- reaction TiF4(g) + Si2Cl6(g) + 5 H2(g) → TiSi2(s) + 6 HCl(g) + 4 HF(g): ωB97M-V with measured sublimation enthalpies and rev-vdW-DF2's formation energy of the solid (remark: this method missed its lab check) reaction enthalpy at 298 K 7.55 eV
- HfO2 (space group Pca21), Ta on Hf's site next to Y on Hf's site, charge -1, spin 1/2, about C1 symmetry, nucleus: Hf with 7 O at 2.04 to 2.23 Å, 3.45 Å from the atom with the most spin: hybrid DFT (HSE06) (remark: hardly checked against measurements for such a metal; the electron may be partly the host's own; the isotropic part lacks core polarization) principal ¹⁷⁷Hf hyperfine value (smallest in size) 14.8 MHz, principal ¹⁷⁷Hf hyperfine value (middle in size) 15.6 MHz, principal ¹⁷⁷Hf hyperfine value (largest in size) 16.0 MHz
- reaction Ru(hfac)2(CO)2* → Ru(hfac)(CO)2* + hfac* on Ru(0001), hfac: hexafluoroacetylacetonate: optB88-vdW//rev-vdW-DF2 (remark: the same calculation in rev-vdW-DF2 missed its lab check; the saddle is mainly another motion than the bond's breaking) activation barrier from the adsorbed reactant 1.17 eV, energy of the transition state relative to the gas-phase reactant -2.31 eV
- single Sn adatom at a close-packed step of Au(100): transition-state theory on RPBE with r2SCAN+rVV10's prefactor (remark: the same calculation in r2SCAN+rVV10 missed its lab check on barriers; the prefactor is assumed, and may be tenfold off) rate per path of descending the step by exchange (25 °C) 7600 s⁻¹, rate per path of descending the step by exchange (100 °C) 380000 s⁻¹, rate per path of descending the step by exchange (250 °C) 3.3e+07 s⁻¹, rate per path of descending the step by exchange (400 °C) 3.9e+08 s⁻¹